Ga4BAs5 in I-4, neutral Ga-on-B antisite, 40-atom cell, from the pure elements / mBEEF (remark: doubtful: it includes the strain energy of another functional's geometry) / formation energy: -0.75 eV
PtS2, neutral sulfur monovacancy in a sheet, supercell of 36 atoms, under sulfur-rich conditions / DFT-r2SCAN / formation energy: 2.01 eV
Ga4Al4N7P in #8, neutral nitrogen monovacancy (site 4 of 7), 32 atoms per supercell, pure elements as reference / TM (remark: doubtful: it includes the strain energy of another functional's geometry) / formation energy: 3.56 eV
Sc5Te8 in C2/m, neutral Te vacancy (site 2 of 3), 26-atom cell, Sc-rich / WC (remark: doubtful: it includes the strain energy of another functional's geometry) / formation energy: -0.56 eV
V2Mo2Al3 in #166, neutral molybdenum monovacancy, 28 atoms per supercell, pure elements as reference / DFT (LDA) (remark: doubtful: it includes the strain energy of another functional's geometry) / formation energy: 2.19 eV
Sc2ZrGa9 in #123, neutral antisite zirconium on the scandium sublattice, 24 atoms per supercell, pure elements as reference / SevenNet-0 (machine-learned potential) / formation energy: 0.02 eV
Au7AgIn6Sn2 in #25, neutral gold monovacancy (site 2 of 5), 32 atoms per supercell, pure elements as reference / r²SCAN-L (remark: doubtful: it includes the strain energy of another functional's geometry) / formation energy: 0.39 eV
ordered SrZr0.5Ti0.5O3 in #87, neutral oxygen monovacancy (4-fold site), 30 atoms per supercell, pure elements as reference / SevenNet-l3i5 (machine-learned potential) / formation energy: 5.87 eV